First-principles data

r2SCAN gives an O atom (bonded to 1 Ga and 2 Zn; 3.27 Å from the defect) at interstitial H (charge -1; as H on metal; nearest metals Ga at 1.5 Å, Ga at 2.8 Å, Zn at 3.0 Å, Ga at 3.1 Å and Zn at 3.7 Å) in amorphous InGaZnO4 of low density (5.24 g/cm³) (remark: such values missed their lab check; a learned potential made the glass; usually not the lowest form at this charge) a ¹⁷O quadrupole coupling constant (C_Q) of 4.75 MHz and a η$_Q$ of 0.42.